First-principles data

crystal, symmetry, method, result
Mn6Ni16Si7, Fm-3m, DFT (r2SCAN), "maximum local spin magnetic moment μ_spin within a sphere 3.91 μB; altermagnetic stabilisation energy, min E_other − min E_AM -32 meV per magnetic atom"
Hf2Mn, P-3m1, DFT (r2SCAN), maximum local spin magnetic moment μ_spin within a sphere 3.50 μB
rock-salt GdAs, -, r2SCAN+rVV10, maximum local spin magnetic moment μ_spin within a sphere 7.03 μB
Sc6FeCo5, Immm, DFT (r2SCAN), maximum local spin magnetic moment μ_spin within a sphere 2.28 μB